Computed values

transition-state theory on PBEsol run on a single Cu adatom on one layer of pseudomorphic Ni on Cu(100) (remark: not checked against measurements; the added element's arrangement is assumed; the prefactor is assumed, and may be tenfold off) finished: adatom-surface atom exchange rate per path at 25 °C = 20000 s⁻¹, adatom-surface atom exchange rate per path at 100 °C = 940000 s⁻¹, adatom-surface atom exchange rate per path at 250 °C = 7.5e+07 s⁻¹, adatom-surface atom exchange rate per path at 400 °C = 8.5e+08 s⁻¹
DFT-HSE06 run on Cl on S's site in free-standing monolayer SnS (puckered) (remark: such sites, shapes and spins missed their lab check) finished: total spin moment, charge state -1 = 0.0 μB, minimum Cl–Sn distance for defect charge -1 = 2.58 Å, Bader net charge on chlorine in charge state -1 = -0.70 e, total spin moment, charge state -2 = 1 μB, minimum Cl–Sn distance for defect charge -2 = 2.52 Å, Bader net charge on chlorine in charge state -2 = -0.70 e
ωB97M-V//ωB97X-D3(BJ) run on gaseous GaMe2(dmp), name: (3-dimethylaminopropyl)dimethylgallium (remark: not checked against measurements) finished: ionisation energy (vertical) = 8.39 eV, adiabatic IP = 7.32 eV
ωB97M(2)//PBE0-D3(BJ) run on the gas-phase reaction SeH(SiH3) → Se + SiH4 (remark: not checked against measurements) finished: heat of reaction at 298 K (ΔH, negative if exothermic) = 250.1 kJ/mol
DFT-HSE06 run on monoclinic InGaZnO₄ (No. 10), antisite Zn on the Ga sublattice complexed with a Mg-on-Zn substitution, Ga and Zn ordered in rows, charge 0, spin 1/2, about C1 symmetry, nucleus: O with 1 Ga at 1.89 Å, 2 Zn at 1.99 Å and 1 Mg at 2.10 Å, 2.81 Å from the atom with the most spin finished: atomic p spin population ρ_p (PAW sphere) = 0.026 electrons
PBE0-D3(BJ)/SMD//B3LYP-D4 with 12 explicit outer waters run on dissociation of [PO₂(OH)₂]⁻ into [PO₃(OH)]²⁻ and H⁺ in water (remark: the same calculation in ωB97M-V/SMD missed its lab check; the method's mean absolute error on like measurements is 2.2 log units) finished: acid dissociation constant (pKa) at 25 °C = 5.5
r2SCAN+rVV10 run on one gallium atom on free-standing monolayer 1H-MoS₂ with a vacancy of one molybdenum and three of its sulfur neighbours (cut from the upper face) (remark: not checked against measurements; leaving the opening costs more) finished: permeation barrier across the sheet, referenced to the lowest-energy site = 0.88 eV
DFT-r2SCAN run on α-quartz SiO2 (P3221), B on Si's site next to C on Si's site, charge 0, C1 symmetry, local vibrational mode: the highest of 6, mainly a stretch of O-C finished: proportion of the vibrational mode's kinetic energy localised on the carbon of the defect = 0.64, fraction of the mode's kinetic energy on one O atom 1.20 Å from the defect C atom = 0.35, polar angle θ of the displacement relative to c (defect C) = 56 °
HSE06-D3(BJ)//r2SCAN+rVV10 run on hydroxylated monoclinic ZrO2(-111), with 4.5 bridging OH per nm², tricarbonyl(trimethylenemethane)ruthenium adsorbed on a full inhibitor layer of butylphosphonic acid (bound by BuPO3H2 + OH* → PC4H10O3* + H2O; 4.5 per nm²), less one molecule per cell,, 1.33 nm² cell (remark: not checked against measurements; the reference layer relaxed to a lower form) finished: molecular adsorption energy, E(surface + molecule) − E(surface) − E(molecule) = -0.57 eV
DFT (LDA) run on wurtzite-structure AlN with an overall cation-site B fraction of 16.7% and the dopants placed only in every other basal plane, no applied stress, Al₄₀B₈N₄₈ supercell, polarization reversed uniformly by way of the layered hexagonal phase finished: spontaneous polarization P_s (half the switched charge along c) = 146.0 μC/cm2
ωB97M-V//ωB97X-D3(BJ) run on the gas-phase dissociation Pt(PF3)⁺ → Pt + PF3⁺ (remark: not checked against measurements; includes a large, rough spin-orbit shift; unsure, as CCSD(T) disagrees; a ground state's spin is unsure) finished: ΔE of dissociation at 0 K = 5.52 eV
DFT-HSE06 run on cubic MoAl₁₂ (No. 204), r2SCAN lattice parameters and atomic positions finished: average Fermi velocity = 7.01 ×10⁵ m/s
scalar-relativistic r2SCAN run on an isolated pair of neutral Al and K atoms, lowest electronic state found, relative to the separate atoms (remark: not checked against measurements) finished: pair potential V(r) at r = 1.5 Å = 12.07 eV, pair potential V(r) at r = 1.6 Å = 8.603 eV, pair potential V(r) at r = 1.8 Å = 4.510 eV, pair potential V(r) at r = 2 Å = 2.335 eV, pair potential V(r) at r = 2.2 Å = 1.074 eV, pair potential V(r) at r = 2.4 Å = 0.328 eV
RPBE//rev-vdW-DF2 run on SiClF* → SiF* + Cl* on Ni/Si-terminated NiSi(111) (remark: no saddle, as the path falls straight to the products) finished: barrier along the proposed path, relative to the adsorbed reactant = 0.43 eV
ωB97M-V//ωB97X-D3(BJ) run on dissociative electron attachment to gas-phase Mo(CO)(PH₃) producing Mo(PH₃)⁻ and CO (remark: not checked against measurements; a ground state's spin is unsure; the neutral has a lower form) finished: 0 K thermochemical threshold energy = 0.78 eV
rev-vdW-DF2 run on in-layer B interstitial defect in free-standing ML 2H-MoSe₂ (remark: such values missed their lab check) finished: ε(0/1+) − E_v = 0.51 eV, E_c − ε(0/1+) = 0.98 eV, Fermi-level position of the +1/0 charge-state transition, with the vacuum level as zero = -5.02 eV, ε(1-/0) − E_v = 1.05 eV, E_c − ε(1-/0) = 0.44 eV, Fermi-level position of the 0/-1 charge-state transition, with the vacuum level as zero = -4.48 eV
RPBE//rev-vdW-DF2 run on Mo(CH₃)Cl* on Mo(110) (remark: the same calculation in rev-vdW-DF2 missed its lab check) finished: ΔE_form (ref. Mo(s), CH₄(g), HCl(g), H₂(g)) = -0.29 eV
DFT-PBEsol run on TiSi2 (Fddd), randomly placed P atoms on Si sites, 2.9 per 100 lattice sites, or 4% of the Si sites finished: closest P···P contact = 2.61 Å, smallest separation between any phosphorus atom and its nearest titanium neighbour = 2.47 Å, smallest separation between any phosphorus atom and its nearest silicon neighbour = 2.47 Å, closest Ti···Ti contact = 3.05 Å, smallest separation between any titanium atom and its nearest silicon neighbour = 2.51 Å, closest Si···Si contact = 2.48 Å
DFT-r2SCAN run on m-HfO₂, Sn-on-Hf substitution complexed with a Mg-on-Hf substitution, q = 0 (remark: such values missed their lab check) finished: initial-state ΔE_B(O 1s) w.r.t. perfect crystal (one atom at r = 3.0 Å from defect center, higher-valued of 2 site types at this r) = 0.54 eV, initial-state O 1s BE shift vs. pristine bulk (one atom at 3.1 Å from the defect center, lower-valued of 2 distinct environments there) = 0.00 eV, initial-state ΔE_B(O 1s) w.r.t. perfect crystal (one atom at r = 3.1 Å from defect center, higher-valued of 2 site types at this r) = 2.35 eV, O 1s binding energy shift relative to defect-free bulk in the initial-state approximation (single atom 3.2 Å from the defect centre) = -0.49 eV, O 1s binding energy shift relative to defect-free bulk in the initial-state approximation (single atom 3.8 Å from the defect centre) = 0.37 eV, O 1s binding energy shift relative to defect-free bulk in the initial-state approximation (single atom 3.9 Å from the defect centre) = -0.31 eV
r2SCAN on HSE06 geometries run on Si, Pt on a lattice site complexed with As on a lattice site, charge 0, spin 1/2, about Cs symmetry, nucleus: Si with 1 Pt at 2.31 Å and 3 Si at 2.33 to 2.39 Å, 2.31 Å from the atom with the most spin (remark: rough, as it's sensitive to the k-mesh; the isotropic part lacks core polarization) finished: ²⁹Si a_iso = 13.3 MHz, axial component b of the ²⁹Si hyperfine tensor (A∥ = a + 2b) = 0.18 MHz
DD-r2SCAN run on 4H-SiC, P-on-C substitution complexed with a F-on-C substitution, ground-state configuration in each charge state (remark: not checked against measurements) finished: lowest principal value of the force dipole tensor at defect charge q = 0 (positive when it dilates the crystal) = 2.6 eV, median of the three elastic dipole tensor eigenvalues for the defect with charge 0 (positive when the crystal tends to expand) = 22.7 eV, P_1 in the 0 charge state (elastic dipole principal values ordered P_1 ≥ P_2 ≥ P_3, positive for dilatation of the crystal) = 49.5 eV
DFT-r2SCAN run on α-Al₂O₃, Si in an interstitial position finished: Bader charge of the Si atom in charge state +4 = 3.33 e, Bader charge of the Si atom in charge state +3 = 2.50 e, Bader charge of the Si atom in charge state +2 = 1.79 e, Bader charge of the Si atom in charge state 0 = 0.29 e, Bader charge of the Si atom in charge state -2 = -1.35 e, Bader charge of the Si atom in charge state -4 = -2.71 e
PBEsol on HSE06 geometries run on SiO₂ layer on the (110) surface of silicon, Si dangling bond (backed by three Si, a centre of the Pb family) (charge -1; 0.6 Å into the Si from the interface; nearest its centre are Si at 0.0 Å, Si at 2.3 Å and Si at 2.4 Å) in a stack (remark: atoms' shifts narrowly missed their lab check; one small model of the interface) finished: mean defect-induced chemical shift of the silicon 2p binding energy (initial state, 2 atoms at 3.8 Å from the defect centre) = -0.38 eV, mean defect-induced chemical shift of the oxygen 1s binding energy (initial state, 2 atoms at 3.8 Å from the defect centre) = -0.35 eV, initial-state shift in the 2p binding energy of one silicon atom caused by the defect centered 3.9 Å away = -0.35 eV, mean defect-induced chemical shift of the oxygen 1s binding energy (initial state, 2 atoms at 3.9 Å from the defect centre) = -0.33 eV, mean defect-induced chemical shift of the silicon 2p binding energy (initial state, 3 atoms at 4.1 Å from the defect centre) = -0.40 eV
r2SCAN+rVV10//rev-vdW-DF2 run on reaction Rh(cyclo[CH2CH2CHCHCH2CHCHCH])(Cp)* → Rh(Cp)* + cyclo[CH2CH2CHCHCH2CHCHCH]* on Rh(111) (remark: this method puts whole depositions too far uphill; a bond is so stretched that an adsorbate may be little more than its pieces; the slab's lower magnetic state isn't used) finished: energy of reaction with all species adsorbed separately = -0.31 eV
CCSD(T)//ωB97X-D3(BJ) run on the gas-phase dissociative ionization e⁻ + AlH(OiPr) → AlH⁺ + OiPr + 2 e⁻ (remark: not checked against measurements) finished: 0 K thermochemical threshold energy = 11.81 eV
DFT-r2SCAN run on wurtzite-structure AlN containing 16.7 at.% calcium and 16.7 at.% zirconium relative to total cations, (0001) film, +1% biaxial strain, one Al₃₂Ca₈Zr₈N₄₈ SQS, single-domain (remark: the same calculation in r2SCAN+rVV10 missed its lab check) finished: clamped-film piezoelectric coefficient d33,f along the film normal = 9.24 pm/V
RPBE ΔSCF on r2SCAN+rVV10 geometries run on clean Al(111) surface, Cl atom (bonded to Al) of intact adsorbed AlCl3, coverage 0.91 × 10¹⁴ cm⁻² (remark: not checked against measurements; a charge-transfer final state, so the main line may lie higher) finished: Cl 2p3/2 core-electron binding energy shift (ΔCEBE) relative to Cl bound to Al in an isolated AlCl₃ molecule once the adsorbate-free substrate's work function is added = -3.39 eV
PBEsol on r2SCAN+rVV10 geometries run on isolated slab of 6 cation layers cleaved from bulk rutile GeO₂ (P42/mnm) along the (100) plane, without adsorbed species (remark: not checked against measurements) finished: surface energy per unit area (mean of both faces) = 1.03 J m⁻², energy relative to bulk rutile (P42/mnm) = 272.4 meV per cation, magnitude of the vacuum-level offset between the two faces = 0.00 eV
rev-vdW-DF2 on r2SCAN+rVV10 geometries run on one gold atom on free-standing monolayer 1H-MoS₂ with a vacancy of one molybdenum and all its six sulfur neighbours (remark: the same calculation in r2SCAN+rVV10 missed its lab check; the empty opening is metastable) finished: binding energy at the global-minimum site with respect to the free atom, positive if bound = 5.83 eV, energy of the most strongly bound site measured from the adatom state on the pristine sheet = -4.93 eV
r2SCAN+rVV10//rev-vdW-DF2 run on Ta(NH₂)Cl*-to-Ta(HCl)(NH)* step on an ε-TaN(101̄1) slab terminated by N atoms (remark: the same calculation in rev-vdW-DF2 missed its lab check) finished: activation energy (E_a) relative to the adsorbed reactant state = 3.22 eV
DFT-PBEsol run on hexagonal Co (No. 194), compressed along the [0001] axis, cell otherwise free to relax finished: strain energy at 12% compressive strain = 220.9 meV/atom, strain energy at 14% compressive strain = 296.6 meV/atom, strain energy at 16% compressive strain = 380.0 meV/atom, strain energy at 17% compressive strain = 423.0 meV/atom, strain energy at 18% compressive strain = 465.4 meV/atom
ωB97M-V//r2SCAN+rVV10 run on β-Si3N4(0001) with 6.0 NH2 and 6.0 NH per nm², reaction N-H* + Hf(NEt2)4 → N-Hf(NEt2)3* + HNEt2 (first ligand exchange), 1.50 nm² cell (remark: not checked against measurements; includes a rearrangement after desorption) finished: ΔE_des of the gaseous product = -0.47 eV